Calculated properties

Q: What does r2SCAN+rVV10 give for Ta2AgS4 (P-3m1)?
A: The energy per unit area required to peel a layer from the bulk is 26.3 meV Å⁻², the energy of exfoliation is 37 meV per atom, the density of states D(EF) of the free-standing layer is 0.31 per eV per atom, the work function of the layer is 5.81 eV and the geometric thickness of one layer (without vdW radii) is 10.09 Å.

Task: estimate the r2SCAN result for Ba7SnB6O18(11-20) (R-3) (terminated by half a layer of Ba2O2, with Ba beneath, from the bulk band edges).
Answer: VBM depth below vacuum 3.79 eV

Q: What does r2SCAN give for shandite-type Sn2Ni3S2(01-12) (NiSn2-terminated, with S beneath)?
A: The workfunction is 4.18 eV.

Task: estimate the r2SCAN with HSE06 band edges result for a Zn-on-Be antisite (Zn_{Be}) in Be3ZnTe4 (P-43m) (under the most favorable growth conditions for the defect).
Answer: defect formation energy ΔHD,q (q = 0, EF = EV) 0.04 eV

Q: What does r2SCAN give for AlTi5Sb2(100) (I4/mcm) (Ti-terminated, with Sb beneath)?
A: The directionally averaged tensile surface stress is 1.6 N/m.

Task: estimate the r2SCAN result for CuZr4Si4(112) (C2/m) (Si-terminated, with ZrSi beneath).
Answer: surface relaxation Δz of the outer Si atoms (relative to the slab center, outward positive) 0.02 Å

Task: estimate the r2SCAN result for chalcopyrite magnesium silicon diphosphide (I-42d).
Answer: distance between the nearest silicon and phosphorus atoms 2.25 Å and distance between the nearest magnesium and phosphorus atoms 2.54 Å

Task: estimate the r2SCAN+rVV10 result for the (010) surface of Ca5Al2Bi6 (Pbam) (ending in half a plane of CaBi2 over Ca).
Answer: workfunction 3.86 eV

Q: What does HSE06 give for the (131) surface of MgCr2O4 (Cmcm) (ending in half a plane of O over half a plane of MgO, half a plane of Cr2O, half a plane of MgO, half a plane of O and O, from the bulk band edges)?
A: The electron affinity χ is 1.19 eV.

Task: estimate the r2SCAN+U result for CoCuF6 (P-1).
Answer: formation energy -1.90 eV/atom

Task: estimate the HSE06 result for a defect pair of a substitutional Y impurity at the Zr site and an O vacancy (Y_{Zr}–V_{O}) in ordered Hf0.5Zr0.5O2 (Pc) (alloy in an ordered configuration) (remark: the host may rearrange around Y_Zr(+1)).
Answer: binding energy Eb for Fermi level at the host's own trapped hole's level (energy released on pairing) 0.40 eV

Task: estimate the r2SCAN+rVV10 result for CdCu2GeTe2Se2(11-1) (C2) (CuTe-terminated, with CuSe beneath).
Answer: workfunction 5.34 eV